Simulation summary

formula; symmetry; case; functional; remark; electron effective mass m* [m0]
CdSiO3; P21/c; +2% uniaxial strain along [010]; AM05; -; 0.38
monoclinic C7H8Cl2O4; #5; 8 GPa; r2SCAN+D3(BJ); doubtful; 3.76
trigonal Li2TiBr6; #162; -; rev-vdW-DF2; doubtful; 3.02
cubic LiLuNiSn; #216; -; EV93; -; 0.70